Simulation summary

- Al₄GeS₇ (Pmn2₁): DFT-r2SCAN average volume of aluminum atoms by Bader partitioning 5.2 Å3, average volume of germanium atoms by Bader partitioning 26.1 Å3, average volume of sulfur atoms by Bader partitioning 33.7 Å3
- La2MgCoSb (P4/mmm): r2SCAN+rVV10 average volume of lanthanum atoms by Bader partitioning 24.3 Å3, average volume of magnesium atoms by Bader partitioning 8.8 Å3, average volume of cobalt atoms by Bader partitioning 26.4 Å3, average volume of antimony atoms by Bader partitioning 46.4 Å3
- Ti4Mn2Zn3C3 (C2/c): DFT-r2SCAN average volume of titanium atoms by Bader partitioning 9.8 Å3, average volume of manganese atoms by Bader partitioning 11.4 Å3, average volume of zinc atoms by Bader partitioning 19.0 Å3, average volume of carbon atoms by Bader partitioning 11.8 Å3
- Y₁₁Rh₄In₉ (Cmmm): DFT-r2SCAN average volume of yttrium atoms by Bader partitioning 17.2 Å3, average volume of rhodium atoms by Bader partitioning 26.2 Å3, average volume of indium atoms by Bader partitioning 32.1 Å3
- Ba3(PO4)2 (P21/c): DFT-r2SCAN average volume of barium atoms by Bader partitioning 27.1 Å3, average volume of phosphorus atoms by Bader partitioning 2.9 Å3, average volume of oxygen atoms by Bader partitioning 19.0 Å3
- CeAu2Al2 (P4/nmm): DFT-r2SCAN average volume of cerium atoms by Bader partitioning 21.6 Å3, average volume of gold atoms by Bader partitioning 31.4 Å3, average volume of aluminum atoms by Bader partitioning 8.8 Å3
- CaRu₂GeAs (I4mm): DFT-r2SCAN average volume of calcium atoms by Bader partitioning 13.5 Å3, average volume of ruthenium atoms by Bader partitioning 19.4 Å3, average volume of germanium atoms by Bader partitioning 17.9 Å3, average volume of arsenic atoms by Bader partitioning 19.7 Å3
- Ta₅SnB₂ (I4/mcm): DFT-r2SCAN average volume of tantalum atoms by Bader partitioning 15.3 Å3, average volume of tin atoms by Bader partitioning 21.7 Å3, average volume of boron atoms by Bader partitioning 11.4 Å3
- CeRh₂Si₂ (I4/mmm): DFT-r2SCAN average volume of cerium atoms by Bader partitioning 19.0 Å3, average volume of rhodium atoms by Bader partitioning 18.5 Å3, average volume of silicon atoms by Bader partitioning 14.2 Å3
- BiOF (Pnma): DFT-r2SCAN average volume of bismuth atoms by Bader partitioning 17.8 Å3, average volume of oxygen atoms by Bader partitioning 13.9 Å3, average volume of fluorine atoms by Bader partitioning 13.1 Å3
- Rb2NpCl8 (C2/m): r2SCAN+U average volume of rubidium atoms by Bader partitioning 28.9 Å3, average volume of neptunium atoms by Bader partitioning 18.3 Å3, average volume of chlorine atoms by Bader partitioning 34.3 Å3
- Na₂TiTe₃O₁₂ (C2/m): DFT-r2SCAN average volume of sodium atoms by Bader partitioning 9.6 Å3, average volume of titanium atoms by Bader partitioning 6.7 Å3, average volume of tellurium atoms by Bader partitioning 8.4 Å3, average volume of oxygen atoms by Bader partitioning 15.0 Å3